Simulation summary

Crystal & Case & Functional & Remark & Result \\
\hline
a regular Si-O bond near the interface of HfO2/SiO2 on Si0.75Ge0.25(001) strained to Si & 0.5 Å into the amorphous SiO2 from interface 1, the upper (001) face of Si0.75Ge0.25 against SiO2, total charge 0, reaction: Si-O + H2 → Si-H + H-O & RPBE & one path at one site in one model; may include a change elsewhere in the stack; the reactants have a lower arrangement; not checked against measurements & energy of the initial state relative to the neutral site alone and H2 in the gas 0.34 eV \\
vacant oxygen site near the boundary between amorphous SiO$_{2}$ and the ($\bar{2}$01) face of β-phase Ga$_{2}$O$_{3}$ & 1.0 Å into the β-Ga2O3 from interface 1, total charge 0, reaction: the O vacancy + H2 → 2 H on its cations & RPBE & one path at one site in one model; not checked against measurements & energy of the initial state relative to the neutral site alone and H2 in the gas 0.34 eV; energy of the transition state relative to the neutral site alone and H2 in the gas 2.13 eV; energy of the final state relative to the neutral site alone and H2 in the gas 0.64 eV \\
a-ZrO$_{2}$/a-Al$_{2}$O$_{3}$ interface with a nearby oxygen vacancy & 0.1 Å into the amorphous Al2O3 from interface 1, total charge 0, reaction: the O vacancy + H2 → 2 H on its cations & RPBE & one path at one site in one model; the start was held apart, and is no minimum; the H2 is bound to the site; not checked against measurements & energy of the initial state relative to the neutral site alone and H2 in the gas 1.18 eV \\
O vacancy near an interface of the HfO$_{2}$/SiO$_{2}$/Si(001) stack & 1.1 Å into the amorphous HfO2 from interface 2, the first interface of SiO2 with HfO2, total charge 0, reaction: the O vacancy + H2 → 2 H on its cations & r2SCAN+rVV10 & one path at one site in one model; the start was held apart, and is no minimum; the H2 is bound to the site; not checked against measurements & energy of the initial state relative to the neutral site alone and H2 in the gas 0.63 eV \\